Calculated properties

Compound & Symmetry & Case & Theory & Remark & Result \\
\hline
Si$_{0.5}$Ge$_{0.5}$(100)-2×1 capped with one F per dimer atom & - & etch step (*Ge)2(*GeF)SiF + HF(g) → (*Ge)2SiF2 + *GeHF (HF breaking the Si-Ge dimer bond), at a site where one Si atom starts bonded to F at 1.59, Ge at 2.38, Ge at 2.39, Ge at 2.46 Å, 1.22 nm² cell & r²SCAN+rVV10 & one random arrangement of the alloy & bond distance of the new Si–F bond in the final state 1.59 Å; bond distance of the new Ge–H bond in the final state 1.52 Å \\
RhAl (rhodium aluminide) & Pm$\bar{3}$m & random distribution of Ru on the Rh sublattice, 11.8 per 100 lattice sites, or 24% of the Rh sites, atoms at rest, averaged over directions & LDA + Kubo-Greenwood on PBEsol geometries & not checked against measurements; over 15% unsure, as the sampled cells differ; the extrapolation to zero broadening is over 20% unsure & ρ$_{res}$ 8.9 μΩ cm; residual resistivity per unit defect concentration 0.75 μΩ cm per % of sites \\
gas-phase reaction PCl2(OtBu) → PCl2 + OtBu & - & - & PBE0-D3(BJ) & - & P-L bond length in the reactant (L = leaving ligand, bound through O) 1.574 Å; overall Wiberg-Mayer bond order between the leaving ligand and the rest of the complex 0.96; k$_{rel}$ (relaxed force constant) of the bond undergoing dissociation 519 N/m; sum of Bader atomic charges over the leaving ligand in the reactant -0.73 e; vertical electronic dissociation energy (unrelaxed fragments) 369 kJ/mol \\
low-density a-InGaZnO$_{4}$ model with ρ = 5.24 g·cm⁻³ & - & O atom (bonded to 3 In and 1 Zn; 3.96 Å from the defect) at interstitial H (charge +1; as a hydroxyl; nearest metals In at 2.6 Å, Zn at 2.6 Å, Ga at 2.7 Å, In at 2.8 Å and Zn at 2.8 Å) & HSE06 on r²SCAN geometries & such values missed their lab check; a learned potential made the glass & ¹⁷O quadrupolar coupling constant C_Q 2.35 MHz \\
OH adsorbed on α-cristobalite SiO2(101) with 2.4 OSiMe3 and 2.4 OH per nm² & - & coverage 0.61 per nm², intact & RPBE-D3//r²SCAN+rVV10 & not checked against measurements; one of several forms of this termination; at best metastable, as a reacted form is lower in r2SCAN+rVV10 & binding energy to the surface (negative if bound) -0.53 eV \\
bare Cu(111) & - & surface Cu atom (bonded to 9 Cu, and to Si of the adsorbate; level with the adsorbate-free surface's top heavy atom; one of 2 alike) beside intact adsorbed SiH3, coverage 1.14 per nm² & r²SCAN+rVV10 & - & shortest Cu-Cu bond distance 2.49 Å; maximum Cu–Cu bond length 2.58 Å; substrate–adsorbate bond distance d(Cu–Si) 2.44 Å \\
Re$_{3}$N (rhenium nitride) & P$\bar{6}$m2 & - & PBEsol + Boltzmann transport with electron-phonon scattering & the same calculation in r2SCAN missed its lab check & phonon-limited electrical resistivity along a at 295 K 15.6 μΩ cm; phonon-limited electrical resistivity along c at 295 K 9.60 μΩ cm; electron-phonon resistivity ρ$_{e}$-ph at 295 K (inverse of the orientationally averaged conductivity) 12.9 μΩ cm; λ$_{mfp}$ at 295 K, from ρλ/ρ$_{e}$-ph 6.50 nm \\
the reaction Al(Me-amd)(CH3)* → Al(CH3)* + Me-amd* on Rh(111) & - & Me-amd: N,N'-dimethylacetamidinate & RPBE//rev-vdW-DF2 & - & activation energy (E$_{a}$) relative to the adsorbed reactant state 0.18 eV \\
slab model of the monoclinic Hf$_{0.5}$Zr$_{0.5}$O$_{2}$ (100) surface (P21/c, free-standing, 6 cation layers) & - & Hf and Zr in alternate planes, with 4 H2O taken up on each face per 27 Å² cell & PBEsol on r²SCAN+rVV10 geometries & the same calculation in r2SCAN+rVV10 missed its lab check & surface energy γ (mean of both faces, relative to the crystal and free H2O at 0 K) -1.00 J/m2; ΔE$_{ads}$ per H$_{2}$O vs. the bare slab (exothermic if negative) -1.155 eV \\
I abstraction from adsorbed SiI$_{2}$OC(CH$_{3}$)(CHC(CH$_{3}$)(O)), giving SiIOC(CH$_{3}$)(CHC(CH$_{3}$)(O))* + I*, on Co/Si-terminated CoSi(100) & - & - & harmonic transition-state theory on rev-vdW-DF2 & this method missed its lab check on barriers; close to its periodic image, so may depend on the cell's size; only an estimate, as no saddle converged & log10(k$_{rev}$/s⁻¹) at 300 °C, per site at unit coverages 8.1 \\
bare a-Al$_{2}$O$_{3}$ & - & reaction Hf(NEtMe)4 → Hf(NEtMe)3* + NEtMe* (Hf(NEtMe)4 = tetrakis(ethylmethylamido)hafnium), 1.11 nm² cell, gas at 10 Pa & transition-state theory on optB88-vdW//r²SCAN+rVV10 & r2SCAN+rVV10 missed its lab check on sticking probabilities; an unconfirmed saddle; crowded by its periodic images; includes a rearrangement of the surface; one patch of a glass that a learned potential made; the product can fall back, so it assumes a further step that takes 1 s; with estimated vibrations & log10 of the net rate per site in s⁻¹ at 150 °C, ignoring competing reactions -11.4; log10 of the net rate per site in s⁻¹ at 250 °C, ignoring competing reactions -9.0; log10 of the net rate per site in s⁻¹ at 350 °C, ignoring competing reactions -7.3; log10 of the net rate per site in s⁻¹ at 450 °C, ignoring competing reactions -6.1 \\
amorphous phase of In-Ga-Zn-O with 1:1:4 cation stoichiometry & - & Zn atom (bonded to 4 O; 2.46 Å from the defect) at interstitial H (charge -1; as H on metal; nearest metals Ga at 1.5 Å, In at 2.3 Å, Zn at 2.5 Å, Zn at 2.5 Å and Zn at 3.1 Å) & r2SCAN & not checked against measurements; a learned potential made the glass; usually not the lowest form at this charge; includes a lasting rearrangement of the glass; without the cell's charged background, about 0.2 eV higher per unit of positive charge; with the core hole its sign may differ & initial-state Zn 1s core-level shift (CLS) from the mean Zn binding energy in the defect-free film 0.23 eV; initial-state Zn 1s core-level shift (CLS) from the same atom's binding energy in the pristine structure -0.08 eV \\
MoO$_{2}$(NH)Cl$_{2}$* dissociation to MoO$_{2}$Cl$_{2}$* + NH* on β-Mo$_{2}$N(001) (Mo/N termination) & - & - & RPBE//rev-vdW-DF2 & this method puts whole depositions too far uphill & reaction energy with each species adsorbed separately -1.13 eV \\
amorphous In-Ga oxide (In:Ga = 1:1) & - & O atom (neighbours In at 2.16 Å (which has 5 O), In at 2.17 Å (4 O), In at 2.31 Å (6 O), In at 2.48 Å (6 O); 2.54 Å from the defect) at an O vacancy (charge +1; the missing O was bonded to 3 In; nearest metals In at 2.0 Å, In at 2.0 Å, In at 2.4 Å, Ga at 3.2 Å and In at 3.5 Å) & LAK on r²SCAN geometries & not checked against measurements; a learned potential made the glass; this form is never the stable one in HSE06 & one-third of the trace of the ¹⁷O hyperfine tensor -71.4 MHz; ¹⁷O HFC tensor principal value of least magnitude -62.0 MHz; ¹⁷O hyperfine principal value (intermediate in magnitude) -62.2 MHz; oxygen-17 principal hyperfine parameter A of largest magnitude -89.9 MHz \\
C11b-WSi$_{2}$ (112)[1$\bar{1}$0] STGB with interstitial N & - & one solute atom per 0.82 nm² & RPBE & not checked against measurements & ΔW$_{sep}$ per solute atom (Rice-Wang), solute at the most stable site of either fracture surface, negative for embrittlement -2.07 eV \\
Langmuir–Hinshelwood reaction of Ta(NH)I* with H* yielding Ta(NH)* and HI* on N-terminated epsilon-TaN(10$\bar{1}$1) & - & - & RPBE//rev-vdW-DF2 & this method puts whole depositions too far uphill & reaction energy with each species adsorbed separately 2.86 eV \\
(10$\bar{1}$0) surface of AlN with one NH$_{2}$ group bound to each outermost aluminum atom and one hydrogen atom to each outermost nitrogen atom & - & surface N atom (bonded to 2 H and Al, and to Al of the adsorbate; donating 2 H bonds to N; level with the adsorbate-free surface's top heavy atom) beside the adsorbed product of the step N-H* + AlMe3 → N-AlMe2* + CH4, coverage 1.08 per nm² & r²SCAN on r²SCAN+rVV10 geometries & the product may have lower forms & ground-state QTAIM charge of N -1.75 e; net Bader charge of the core-ionized nitrogen atom, core-hole charge included -1.51 e \\
reaction Ru(dmbd)(CO)3* + O* → Ru(CH3C(CH)C(CH2)CH3)(CO)3* + OH* on Ru(0001) precovered with 7.5 O per nm² & - & 1.59 nm² cell, dmbd: 2,3-dimethylbutadiene & rev-vdW-DF2 & - & d(C–H) at the transition state for the bond being cleaved 1.35 Å; forming H-O bond distance at the TS 1.29 Å; magnitude of the imaginary vibrational wavenumber at the saddle point, slab kept rigid 1378 cm⁻¹; net charge on the adsorbate at the saddle point (Bader partitioning) -1.15 e; zero-point energy contribution to the forward activation barrier -0.14 eV \\
RuAl (ruthenium aluminide) & Pm$\bar{3}$m & under a constant hydrostatic pressure of 4 GPa, in tension along [111], other stresses relaxed, stress and strain counted from the hydrostatic state & r2SCAN & run without spin, though a magnetic state lies lower at the highest stress & strain enthalpy at 1% tensile strain 1.4 meV per atom; strain enthalpy at 2.5% tensile strain 8.2 meV per atom; strain enthalpy at 5% tensile strain 30.3 meV per atom; strain enthalpy at 7.5% tensile strain 63.0 meV per atom; strain enthalpy at 10% tensile strain 103.3 meV per atom; strain enthalpy at 12.5% tensile strain 148.7 meV per atom \\
non-crystalline TiO$_{2}$ with 4.1 surface OH groups per square nanometer & - & reaction [C2H5O]* + Ru(EtCp)2 → EtCp* + [C2H5O]Ru(EtCp) (Ru(EtCp)2 = bis(ethylcyclopentadienyl)ruthenium) at a full inhibitor layer of ethanol (bound by EtOH + OH* → C2H5O* + H2O; 4.1 per nm²), less one molecule per cell,, 1.46 nm² cell & optB88-vdW//r²SCAN+rVV10 & not checked against measurements; from a constrained structure, not a true saddle; one patch of a glass that a learned potential made; the constraint may raise the top; the products lie above the transition state & apparent activation energy relative to the separated reactants 1.56 eV \\
oxygen vacancy near the a-SiO$_{2}$/a-InGaZnO$_{4}$ interface (model 2) & - & 5.4 Å into the amorphous SiO2 from interface 1, total charge 0, reaction: Si-Si + a free H atom → Si• + H-Si, or a bridge of H & r2SCAN & one path at one site in one model; a doubtful saddle; no saddle lies above both ends; not checked against measurements & energy of the transition state relative to the neutral site alone and a free H atom 0.03 eV \\
amorphous In-Ga-Zn oxide (In:Ga:Zn = 2:1:2) & - & O vacancy (charge +1; the missing O was bonded to 1 In, 1 Ga and 1 Zn; nearest metals Ga at 1.8 Å, Zn at 1.9 Å, In at 2.4 Å, Zn at 3.3 Å and Zn at 3.4 Å) & LAK on r²SCAN geometries & not checked against measurements; a learned potential made the glass; this form is never the stable one in HSE06 & second-moment width √M$_{2}$ of the full In, Ga and H ESR hyperfine envelope 29.3 mT; rms EPR linewidth ΔB$_{rms}$ (whole pattern, In, Ga and H hyperfine structure, top-contributing nucleus left out) 6.9 mT; spin PR (fraction of the ~160-atom supercell) 0.060 \\
gas-phase oxidative addition Ir(C2H4)Cp + SiH2Cl2 → IrH(SiHCl2)(C2H4)Cp & - & - & PW6B95-D3(BJ)//ωB97X-D3(BJ) & the same calculation in ωB97M-V missed its lab check on transition metals' reaction enthalpies & ΔH$_{rxn}$ at 298 K -260.4 kJ/mol \\
gaseous Bi(SH)2⁺ & - & singlet, cation of: bis(sulfanyl)bismuth & ωB97X-D3(BJ) & - & centre-to-ligand Bi–S distance 2.390 Å; S–Bi–S angle 92 ° \\
wurtzite GaN with Y on 25% of the cation sites & - & stress-free, one quasi-random Ga36Y12N48 cell, single domain & r2SCAN & not checked against measurements & elastic constant C$_{11}$ 258 GPa; elastic constant C$_{12}$ 127 GPa; elastic constant C$_{13}$ 113 GPa; elastic constant C$_{33}$ 247 GPa; elastic constant C$_{44}$ 70 GPa \\
one Na atom on defect-free freestanding single-layer 1T-HfSe$_{2}$ & - & where it lands & r²SCAN+rVV10 & - & electrons lost by Na according to Bader charge analysis 0.90 e; shortest Na-Se distance 2.83 Å \\
BAs (boron arsenide) & F$\bar{4}$3m & 1/2[110](001) slip, between atomic planes 1.20 Å apart & r2SCAN & not checked against measurements & unstable SFE with out-of-plane relaxation only 5020 mJ/m²; position of the unstable stacking fault as a fraction of the slip vector (normal relaxation only) 0.5; theoretical shear strength from the maximum slope of the γ-surface slip path, with relaxation only perpendicular to the slip plane 58.90 GPa \\
0°-aligned SnSe$_{2}$-on-HfSe$_{2}$ heterobilayer in the AbC AbC registry & - & sites lettered from the bottom, anions in capitals, strained to a common lattice & r²SCAN+rVV10 & not checked against measurements & interlayer distance between facing atomic planes 3.134 Å; electrostatic potential of the top vacuum region relative to the bottom one -30.8 mV; interlayer shear mode (SM) frequency for rigid layers 14.3 cm⁻¹; ω$_{LBM}$ (rigid layers) 26.7 cm⁻¹; net number of electrons transferred per unit area from the lower layer to the upper layer 1.42 ×10¹² cm⁻² \\
intermetallic Al$_{3}$Ir & P6$_{3}$/mmc & - & r2SCAN & not checked against measurements; the lattice has imaginary phonons at 295 K in one or more functionals & Fermi surface area (both spin channels included) 11.1 Å⁻²; ⟨v$_{F}$⟩ 6.62 ×10⁵ m/s; electronic density of states at the Fermi energy, N(E$_{F}$) 0.226 states/(eV atom) \\
the reaction Ta((CH3)3CN)(N(CH3)2)3* → Ta(CH3C(CH2)(CH3)N)(N(CH3)2)3* + H* on Si-terminated TaSi2(10-12) & - & - & rev-vdW-DF2 & - & d(C–H) at the transition state for the bond being cleaved 1.67 Å; magnitude of the imaginary vibrational wavenumber at the saddle point, slab kept rigid 1064 cm⁻¹; net charge on the adsorbate at the saddle point (Bader partitioning) -1.95 e; zero-point energy contribution to the forward activation barrier -0.21 eV \\
beta-gallium oxide & C2/m & As$_{\mathrm{O}}$, on the O site with 3 Ga neighbours at a mean 1.91 Å, net spin 0 μB at charge +3 and 1 μB at charge +2, in a metastable form at charge +3 & HSE06 & it has rearranged away from the named sites; one charge is never the lowest (negative U); the host also self-traps holes; such energies were too low in their lab check & vertical emission energy for recombination of a valence band hole with the defect in charge state +2 0.57 eV \\
bare Mo(110) & - & ordered monolayer of the phosphonic acid C18H39O3P (R-PO(OH)2 → RPO3* + H2, R = octadecyl), 4.77 molecules per nm², 1 per cell & rev-vdW-DF2 & this kind of calculation missed its lab check; such tilts were far too large & tail tilt angle θ from the surface normal 34 ° \\